First-principles data

Ca₆PdAu₅ [Cmmm] / TM (remark: doubtful: it includes the strain energy of another functional's geometry) / formation energy from the elements -0.6 eV/atom
HfW₃N₂ [P4mm] / HSE06 / electronic density of states near the Fermi level (within about 0.4 eV) 0.230 states/eV per atom
Cu2GeSTeSe [P1] / LDA (remark: doubtful: it includes the strain energy of another functional's geometry) / excess enthalpy over a mechanical mixture of Imm2 Cu₂GeSSe₂ and Imm2 Cu₂GeSTe₂ 7.364 meV/atom
Hg₂Zn₅Te₇ [I4̄m2], neutral Te interstitial (Teᵢ), 28-atom host supercell / HSE06 / calculated width of the largest electronic gap close to EF 1.248 eV / calculated energy gap between occupied and unoccupied states 1.248 eV